Calculated properties

r²SCAN run on a-InGaZnO4 obtained at a quenching rate of 270 K ps⁻¹, O atom (bonded to 1 In, 1 Ga and 1 Zn; 2.70 Å from the defect) at interstitial H (charge -1; as H on metal; nearest metals Zn at 1.7 Å, In at 1.8 Å, Zn at 2.9 Å, Ga at 3.2 Å and In at 3.4 Å) (remark: not checked against measurements; a learned potential made the glass; usually not the lowest form at this charge; includes a lasting rearrangement of the glass; without the cell's charged background, about 0.2 eV higher per unit of positive charge; with the core hole its sign may differ) finished: initial-state ΔBE(O 1s) vs. the O mean in the defect-free film = 0.46 eV, O 1s binding energy shift in the initial-state approximation, relative to the same atom without the defect = 0.41 eV
r²SCAN run on a-In2O3, O atom (of a hydroxyl; neighbours In at 2.18 Å (which has 6 O), In at 2.23 Å (5 O), In at 2.36 Å (6 O); H at 0.984 Å; 0.98 Å from the defect) at interstitial H (charge +1; as a hydroxyl; nearest metals In at 2.5 Å, In at 2.6 Å, In at 2.9 Å, In at 3.1 Å and In at 3.3 Å) (remark: not checked against measurements; a learned potential made the glass; the structure isn't a minimum in HSE06; without the cell's charged background, about 0.2 eV higher per unit of positive charge; with the core hole its sign may differ) finished: initial-state ΔBE(O 1s) vs. the O mean in the defect-free film = 1.27 eV, O 1s binding energy shift in the initial-state approximation, relative to the same atom without the defect = 1.76 eV
r²SCAN run on amorphous phase of In-Ga-Zn-O with 4:2:3 cation stoichiometry, O atom (bonded to 4 In; 3.16 Å from the defect) at interstitial H (charge -1; as H on metal; nearest metals In at 1.8 Å, In at 2.2 Å, Zn at 2.4 Å, In at 2.5 Å and In at 3.1 Å) (remark: not checked against measurements; a learned potential made the glass; usually not the lowest form at this charge; without the cell's charged background, about 0.2 eV higher per unit of positive charge; with the core hole its sign may differ) finished: initial-state ΔBE(O 1s) vs. the O mean in the defect-free film = -0.02 eV, O 1s binding energy shift in the initial-state approximation, relative to the same atom without the defect = 0.08 eV
r²SCAN run on amorphous In-Ga-Zn oxide (In:Ga:Zn = 1:2:1), O atom (bonded to 2 Ga and 1 Zn; 3.19 Å from the defect) at interstitial H (charge -1; as a hydroxyl; nearest metals Ga at 2.5 Å, Ga at 2.6 Å, Zn at 2.6 Å, In at 2.8 Å and Ga at 2.8 Å) (remark: not checked against measurements; a learned potential made the glass; it may ionize in a larger cell; metals trap two of the electrons, and in HSE06 such forms are almost never as stable as charge +1; without the cell's charged background, about 0.2 eV higher per unit of positive charge; with the core hole its sign may differ) finished: initial-state ΔBE(O 1s) vs. the O mean in the defect-free film = -0.15 eV, O 1s binding energy shift in the initial-state approximation, relative to the same atom without the defect = -0.03 eV
r²SCAN run on a-Ga2O3, O atom (bonded to 3 Ga; 3.52 Å from the defect) at interstitial H (charge -1; as a hydroxyl; nearest metals Ga at 2.3 Å, Ga at 2.5 Å, Ga at 2.6 Å, Ga at 2.9 Å and Ga at 3.2 Å) (remark: not checked against measurements; a learned potential made the glass; metals trap two of the electrons, and in HSE06 such forms are almost never as stable as charge +1; includes a lasting rearrangement of the glass; without the cell's charged background, about 0.2 eV higher per unit of positive charge; with the core hole its sign may differ) finished: initial-state ΔBE(O 1s) vs. the O mean in the defect-free film = 0.12 eV, O 1s binding energy shift in the initial-state approximation, relative to the same atom without the defect = 0.09 eV
r²SCAN run on amorphous phase of In-Ga-Zn-O with 2:1:2 cation stoichiometry, O atom (bonded to 1 In, 1 Ga and 1 Zn; 3.10 Å from the defect) at an O vacancy (charge 0; the missing O was bonded to 1 In, 1 Ga and 2 Zn; nearest metals Zn at 1.5 Å, Ga at 1.7 Å, In at 1.9 Å, Zn at 2.6 Å and Zn at 3.6 Å) (remark: not checked against measurements; a learned potential made the glass; with the core hole its sign may differ) finished: initial-state ΔBE(O 1s) vs. the O mean in the defect-free film = -0.20 eV, O 1s binding energy shift in the initial-state approximation, relative to the same atom without the defect = -0.11 eV
r²SCAN run on amorphous indium gallium oxide with an atomic In:Ga ratio of 1:5, O atom (bonded to 3 Ga; 2.79 Å from the defect) at an O vacancy holding one H (charge -1; as H on metal; the missing O was bonded to 3 Ga; nearest metals Ga at 1.9 Å, Ga at 2.0 Å, Ga at 2.6 Å, Ga at 3.2 Å and Ga at 3.4 Å) (remark: not checked against measurements; a learned potential made the glass; metals trap two of the electrons, and in HSE06 such forms are almost never as stable as charge +1; without the cell's charged background, about 0.2 eV higher per unit of positive charge; with the core hole its sign may differ) finished: initial-state ΔBE(O 1s) vs. the O mean in the defect-free film = 0.04 eV, O 1s binding energy shift in the initial-state approximation, relative to the same atom without the defect = -0.15 eV
r²SCAN run on amorphous phase of In-Ga-Zn-O with 3:2:1 cation stoichiometry, O atom (bonded to 3 In and 1 Zn; 2.74 Å from the defect) at interstitial H (charge -1; as a hydroxyl; nearest metals Ga at 2.4 Å, Zn at 2.6 Å, In at 2.7 Å, Ga at 2.8 Å and In at 2.9 Å) (remark: not checked against measurements; a learned potential made the glass; it may ionize in a larger cell; metals trap two of the electrons, and in HSE06 such forms are almost never as stable as charge +1; without the cell's charged background, about 0.2 eV higher per unit of positive charge; with the core hole its sign may differ) finished: initial-state ΔBE(O 1s) vs. the O mean in the defect-free film = 0.36 eV, O 1s binding energy shift in the initial-state approximation, relative to the same atom without the defect = 0.17 eV
r²SCAN run on amorphous phase of In-Ga-Zn-O with 1:3:2 cation stoichiometry, O atom (bonded to 1 In, 1 Ga and 1 Zn; 2.92 Å from the defect) at interstitial H (charge -1; as H on metal; nearest metals Zn at 1.7 Å, Zn at 1.7 Å, Zn at 2.4 Å, Zn at 3.1 Å and In at 3.1 Å) (remark: not checked against measurements; a learned potential made the glass; usually not the lowest form at this charge; without the cell's charged background, about 0.2 eV higher per unit of positive charge; with the core hole its sign may differ) finished: initial-state ΔBE(O 1s) vs. the O mean in the defect-free film = -0.16 eV, O 1s binding energy shift in the initial-state approximation, relative to the same atom without the defect = -0.08 eV
r²SCAN run on amorphous phase of In-Ga-Zn-O with 2:1:3 cation stoichiometry, O atom (of a hydroxyl; neighbours Zn at 2.23 Å (which has 4 O), Zn at 2.28 Å (5 O), In at 2.35 Å (6 O), In at 2.44 Å (6 O); H at 0.974 Å; 0.97 Å from the defect) at interstitial H (charge -1; as a hydroxyl; nearest metals Zn at 2.5 Å, Zn at 2.6 Å, In at 2.7 Å, In at 2.9 Å and Zn at 2.9 Å) (remark: not checked against measurements; a learned potential made the glass; it may ionize in a larger cell; metals trap two of the electrons, and in HSE06 such forms are almost never as stable as charge +1; without the cell's charged background, about 0.2 eV higher per unit of positive charge; with the core hole its sign may differ) finished: initial-state ΔBE(O 1s) vs. the O mean in the defect-free film = 1.09 eV, O 1s binding energy shift in the initial-state approximation, relative to the same atom without the defect = 0.51 eV
r²SCAN run on amorphous gallium zinc oxide with an atomic Ga:Zn ratio of 1:2, O atom (bonded to 1 Ga and 3 Zn; 3.85 Å from the defect) at interstitial H (charge +1; as a hydroxyl; nearest metals Zn at 2.3 Å, Zn at 2.4 Å, Ga at 2.5 Å, Zn at 2.5 Å and Zn at 2.6 Å) (remark: not checked against measurements; a learned potential made the glass; without the cell's charged background, about 0.2 eV higher per unit of positive charge; with the core hole its sign may differ) finished: initial-state ΔBE(O 1s) vs. the O mean in the defect-free film = 0.02 eV, O 1s binding energy shift in the initial-state approximation, relative to the same atom without the defect = 0.27 eV
r²SCAN run on amorphous In-Zn oxide (In:Zn = 1:2), O atom (bonded to 2 In and 2 Zn; 3.03 Å from the defect) at an O vacancy (charge 0; the missing O was bonded to 2 In and 2 Zn; nearest metals Zn at 1.7 Å, In at 1.8 Å, In at 2.1 Å, Zn at 2.9 Å and Zn at 3.5 Å) (remark: not checked against measurements; a learned potential made the glass; it may ionize in a larger cell; with the core hole its sign may differ) finished: initial-state ΔBE(O 1s) vs. the O mean in the defect-free film = 0.22 eV, O 1s binding energy shift in the initial-state approximation, relative to the same atom without the defect = 0.15 eV
r²SCAN run on amorphous indium zinc oxide with an atomic In:Zn ratio of 1:1, O atom (bonded to 3 In and 1 Zn; 2.93 Å from the defect) at an O vacancy (charge 0; the missing O was bonded to 2 In and 2 Zn; nearest metals Zn at 1.6 Å, In at 2.0 Å, Zn at 2.1 Å, In at 2.3 Å and Zn at 3.4 Å) (remark: not checked against measurements; a learned potential made the glass; it may ionize in a larger cell; with the core hole its sign may differ) finished: initial-state ΔBE(O 1s) vs. the O mean in the defect-free film = 0.37 eV, O 1s binding energy shift in the initial-state approximation, relative to the same atom without the defect = 0.16 eV
r²SCAN run on amorphous indium zinc oxide with an atomic In:Zn ratio of 2:1, O atom (bonded to 2 In and 1 Zn; to 3 In and 1 Zn without the defect; 3.61 Å from the defect) at interstitial H (charge +1; as a hydroxyl; nearest metals Zn at 2.4 Å, In at 2.7 Å, In at 2.7 Å, Zn at 2.8 Å and In at 2.9 Å) (remark: not checked against measurements; a learned potential made the glass; includes a lasting rearrangement of the glass; without the cell's charged background, about 0.2 eV higher per unit of positive charge; with the core hole its sign may differ) finished: initial-state ΔBE(O 1s) vs. the O mean in the defect-free film = -0.21 eV, O 1s binding energy shift in the initial-state approximation, relative to the same atom without the defect = 0.04 eV
r²SCAN run on amorphous phase of In-Ga-Zn-O with 1:1:2 cation stoichiometry, O atom (bonded to 1 In and 2 Ga; 3.03 Å from the defect) at an O vacancy holding two H (charge 0; as two H on metals; the missing O was bonded to 1 In, 1 Ga and 2 Zn; nearest metals In at 1.9 Å, Zn at 2.4 Å, Zn at 2.4 Å, Ga at 2.7 Å and Zn at 3.4 Å) (remark: not checked against measurements; a learned potential made the glass; includes a lasting rearrangement of the glass; with the core hole its sign may differ) finished: initial-state ΔBE(O 1s) vs. the O mean in the defect-free film = 0.73 eV, O 1s binding energy shift in the initial-state approximation, relative to the same atom without the defect = -0.04 eV
r²SCAN run on amorphous gallium zinc oxide with an atomic Ga:Zn ratio of 5:1, O atom (bonded to 2 Ga and 1 Zn; 2.36 Å from the defect) at an O vacancy (charge +2; the missing O was bonded to 3 Ga and 1 Zn; nearest metals Ga at 1.9 Å, Zn at 2.4 Å, Ga at 2.4 Å, Ga at 2.5 Å and Ga at 3.2 Å) (remark: not checked against measurements; a learned potential made the glass; without the cell's charged background, about 0.2 eV higher per unit of positive charge; with the core hole its sign may differ) finished: initial-state ΔBE(O 1s) vs. the O mean in the defect-free film = 0.54 eV, O 1s binding energy shift in the initial-state approximation, relative to the same atom without the defect = 0.66 eV
r²SCAN run on amorphous gallium zinc oxide with an atomic Ga:Zn ratio of 1:5, O atom (neighbours Zn at 1.90 Å (which has 3 O), Zn at 1.92 Å (3 O), Zn at 1.97 Å (4 O), Zn at 2.08 Å (4 O); 2.61 Å from the defect) at an O vacancy (charge +2; the missing O was bonded to 1 Ga and 3 Zn; nearest metals Zn at 2.3 Å, Zn at 2.4 Å, Ga at 2.7 Å, Zn at 2.7 Å and Zn at 3.2 Å) (remark: not checked against measurements; a learned potential made the glass; without the cell's charged background, about 0.2 eV higher per unit of positive charge; with the core hole its sign may differ) finished: initial-state ΔBE(O 1s) vs. the O mean in the defect-free film = 1.43 eV, O 1s binding energy shift in the initial-state approximation, relative to the same atom without the defect = 0.87 eV
PBEsol on HSE06 geometries run on amorphous Al2O3 on amorphous InGaZnO4, model's only O atom bonded to four In in the amorphous InGaZnO4 in a stack (remark: atoms' shifts narrowly missed their lab check; one small model of the interface) finished: initial-state O 1s core-level shift relative to the mean line inside amorphous InGaZnO4 = 0.03 eV
r²SCAN run on amorphous In-Ga-Zn oxide (In:Ga:Zn = 1:1:4), O atom (bonded to 1 In, 1 Ga and 1 Zn; 3.31 Å from the defect) at an O vacancy (charge +2; the missing O was bonded to 1 In and 3 Zn; nearest metals In at 2.0 Å, Zn at 2.4 Å, Zn at 2.4 Å, Zn at 2.5 Å and Zn at 3.1 Å) (remark: not checked against measurements; a learned potential made the glass; without the cell's charged background, about 0.2 eV higher per unit of positive charge; with the core hole its sign may differ) finished: initial-state ΔBE(O 1s) vs. the O mean in the defect-free film = -0.42 eV, O 1s binding energy shift in the initial-state approximation, relative to the same atom without the defect = 0.03 eV
r²SCAN run on amorphous In-Ga-Zn oxide (In:Ga:Zn = 1:3:6), O atom (of a hydroxyl; neighbours Zn at 1.97 Å (which has 4 O), Zn at 2.18 Å (4 O), In at 2.20 Å (6 O); H at 0.974 Å; 0.97 Å from the defect) at interstitial H (charge -1; as a hydroxyl; nearest metals Zn at 2.5 Å, Zn at 2.6 Å, In at 2.7 Å, Ga at 3.0 Å and Zn at 3.0 Å) (remark: not checked against measurements; a learned potential made the glass; it may ionize in a larger cell; metals trap two of the electrons, and in HSE06 such forms are almost never as stable as charge +1; includes a lasting rearrangement of the glass; without the cell's charged background, about 0.2 eV higher per unit of positive charge; with the core hole its sign may differ) finished: initial-state ΔBE(O 1s) vs. the O mean in the defect-free film = 0.81 eV, O 1s binding energy shift in the initial-state approximation, relative to the same atom without the defect = 1.02 eV
r²SCAN run on amorphous phase of In-Ga-Zn-O with 5:1:6 cation stoichiometry, O atom (bonded to 3 In and 1 Zn; 3.38 Å from the defect) at an O vacancy holding two H (charge +2; as one H on metal and a hydroxyl; the missing O was bonded to 1 In and 3 Zn; nearest metals Zn at 1.8 Å, In at 2.0 Å, Zn at 2.4 Å, Zn at 2.4 Å and In at 3.6 Å) (remark: not checked against measurements; a learned potential made the glass; includes a lasting rearrangement of the glass; without the cell's charged background, about 0.2 eV higher per unit of positive charge; with the core hole its sign may differ) finished: initial-state ΔBE(O 1s) vs. the O mean in the defect-free film = 0.27 eV, O 1s binding energy shift in the initial-state approximation, relative to the same atom without the defect = 0.12 eV
r²SCAN run on amorphous phase of In-Ga-Zn-O with 3:1:1 cation stoichiometry, O atom (bonded to 2 In and 1 Zn; 3.11 Å from the defect) at interstitial H (charge -1; as H on metal; nearest metals In at 1.9 Å, In at 2.0 Å, In at 2.7 Å, Zn at 2.9 Å and In at 3.2 Å) (remark: not checked against measurements; a learned potential made the glass; usually not the lowest form at this charge; includes a lasting rearrangement of the glass; without the cell's charged background, about 0.2 eV higher per unit of positive charge; with the core hole its sign may differ) finished: initial-state ΔBE(O 1s) vs. the O mean in the defect-free film = -0.84 eV, O 1s binding energy shift in the initial-state approximation, relative to the same atom without the defect = -0.23 eV
r²SCAN run on amorphous phase of In-Ga-Zn-O with 2:2:1 cation stoichiometry, O atom (bonded to 3 In and 1 Ga; 3.67 Å from the defect) at interstitial H (charge +1; as a hydroxyl; nearest metals Ga at 2.3 Å, Ga at 2.5 Å, Ga at 2.6 Å, In at 2.7 Å and In at 3.5 Å) (remark: not checked against measurements; a learned potential made the glass; includes a lasting rearrangement of the glass; without the cell's charged background, about 0.2 eV higher per unit of positive charge; with the core hole its sign may differ) finished: initial-state ΔBE(O 1s) vs. the O mean in the defect-free film = -0.18 eV, O 1s binding energy shift in the initial-state approximation, relative to the same atom without the defect = -0.02 eV
r²SCAN run on amorphous Ga-Zn oxide (Ga:Zn = 2:1), O atom (bonded to 2 Ga and 1 Zn; 3.07 Å from the defect) at interstitial H (charge -1; as a hydroxyl; nearest metals Zn at 2.6 Å, Zn at 2.6 Å, Zn at 2.6 Å, Zn at 2.7 Å and Zn at 2.7 Å) (remark: not checked against measurements; a learned potential made the glass; metals trap two of the electrons, and in HSE06 such forms are almost never as stable as charge +1; includes a lasting rearrangement of the glass; without the cell's charged background, about 0.2 eV higher per unit of positive charge; with the core hole its sign may differ) finished: initial-state ΔBE(O 1s) vs. the O mean in the defect-free film = -0.20 eV, O 1s binding energy shift in the initial-state approximation, relative to the same atom without the defect = -0.44 eV